Calculated properties

Within LDA, BaSrZrRuO6 [Pmmm] is found to have a net magnetization of 0.04 μ_B/atom.
Within r2SCAN, a sheet of VSe2 [P-3m1] (1 layer) (remark: not the ground state) is found to have a net magnetization of 0.33 μ_B/atom.
Fe8Co4NiPd3 [Pmm2] was studied in PBEsol, where its net magnetization equals 1.80 μ_B/atom.
Within PW91, FeMoSi2(100) [P21] (14.0 Å film) is found to have a net magnetization of 0.28 μ_B/atom.
Fe2Mn [P-3m1] was studied in PW91 (remark: not the ground state; doubtful), where its net magnetization equals 0.00 μ_B/atom.
The (110) facet of tetrataenite (NiFe) (3.5 Å film) was studied in LDA, where its net magnetization equals 1.78 μ_B/atom.
Within LDA, VSnSe4 [C2/m] is found to have a net magnetization of 0.06 μ_B/atom.
Within revPBE, Mn2AlSb(001) [P21] (9.9 Å film) is found to have a net magnetization of 1.40 μ_B/atom.
The (11-20) facet of silver chromium diselenide (AgCrSe2) [R3m] (3.8 Å film) was studied in PBE, where its net magnetization equals 0.75 μ_B/atom.
vanadyl molybdate (VMoO5) [P4/n] was studied in HSE06, where its net magnetization equals 0.14 μ_B/atom.
Within LDA, a two-dimensional structure of CdCoBr4 is found to have a net magnetization of 0.50 μ_B/atom.
Within PBEsol, L10 PdNi(110) (11.3 Å film) is found to have a net magnetization of 0.56 μ_B/atom.
Within LDA (VWN), a two-dimensional structure of MnBi2Te4 [R-3m] (1 layer) is found to have a net magnetization of 0.71 μ_B/atom.
Within r2SCAN, Co2Cu(100) [I4/mmm] (6.4 Å film) is found to have a net magnetization of 1.26 μ_B/atom.
Within PBE, NiFe7N2 [P4/mmm] is found to have a net magnetization of 1.78 μ_B/atom.
Fe3Ni(010) [Cmmm] (7.8 Å film) was studied in PBEsol, where its net magnetization equals 2.16 μ_B/atom.